DFT results

## CaBi in P4/mmm, neutral C interstitial, 32-atom cell, Bi-rich
SG4 results
remark: doubtful: it includes the strain energy of another functional's geometry
E_form: 2.7 eV

## LiNaRb2Te2 in P-4m2, neutral lithium vacancy defect (Vac_Li), supercell size: 24 atoms, reference: pure elements
HSE06 results
remark: doubtful: it includes the strain energy of another functional's geometry
E_form: 2.7 eV

## SnSi3C2Ge2 in Pm, neutral tin-on-silicon antisite (Sn_Si) (site 5 of 6), supercell size: 32 atoms, reference: pure elements
r2SCAN results
E_form: 1.0 eV

## TaMoS2Se2 in P3m1, neutral Mo interstitial, 36-atom cell, from the pure elements
optB88-vdW results
remark: doubtful: it includes the strain energy of another functional's geometry
E_form: 2.8 eV

## V2PtTe6, neutral platinum-on-vanadium antisite (Pt_V) in a sheet, supercell size: 27 atoms, reference: pure elements
r2SCAN+D3(BJ) results
E_form: 0.1 eV

## magnesium metavanadate (MgV2O6) in C2/m, neutral neon at an interstitial site (Ne_i), supercell size: 54 atoms, reference: pure elements
r2SCAN results
E_form: 0.2 eV

## RhLa4O7 in C2/m, neutral hydrogen at an interstitial site (H_i), supercell size: 36 atoms, reference: pure elements
r2SCAN+D3(BJ)-ATM results
remark: doubtful: it includes the strain energy of another functional's geometry
E_form: -0.7 eV

## Sc3SiC in Pm-3m, neutral carbon vacancy defect (Vac_C), supercell size: 35 atoms, reference: pure elements
HSE06 results
remark: doubtful: it includes the strain energy of another functional's geometry
E_form: 2.9 eV

## Nb6TaHf in Amm2, neutral tantalum-on-niobium antisite (Ta_Nb) (site 2 of 4), supercell size: 32 atoms, reference: pure elements
N12 results
remark: doubtful: it includes the strain energy of another functional's geometry
E_form: 0.0 eV

## ZnFe4Ti in F-43m, neutral titanium-on-iron antisite (Ti_Fe), supercell size: 24 atoms, reference: pure elements
r2SCAN results
remark: doubtful
E_form: 0.2 eV

## In2LaCsBr6 in R3, neutral cesium self-interstitial (Cs_i), supercell size: 30 atoms, reference: pure elements
HSE06 results
remark: doubtful: it includes the strain energy of another functional's geometry
E_form: -0.2 eV

## IrRuO4 in I4_1md, neutral ruthenium vacancy defect (Vac_Ru), supercell size: 24 atoms, reference: pure elements
r2SCAN results
remark: doubtful
E_form: 4.6 eV

## Si4C3Ge in Pmn2_1, neutral germanium vacancy defect (Vac_Ge), supercell size: 32 atoms, reference: pure elements
OFR2 results
remark: doubtful: it includes the strain energy of another functional's geometry
E_form: 0.4 eV

## WNbS4 in R3m, neutral tungsten-on-niobium antisite (W_Nb) (site 2 of 2), supercell size: 36 atoms, reference: pure elements
HSE06+D3(BJ) results
remark: doubtful: it includes the strain energy of another functional's geometry
E_form: 0.8 eV

## Nb2HfB4 in Immm, neutral boron vacancy defect (Vac_B) (3-fold site), supercell size: 35 atoms, reference: pure elements
SevenNet-l3i5 (machine-learned potential) results
E_form: 1.7 eV

## NiAg5Cu6Sn4 in Pm, neutral Ag-on-Cu antisite (next to 2 Ag, 4 Cu, 2 Ni and 4 Sn), 32-atom cell, from the pure elements
r2SCAN results
remark: doubtful: it includes the strain energy of another functional's geometry
E_form: 0.3 eV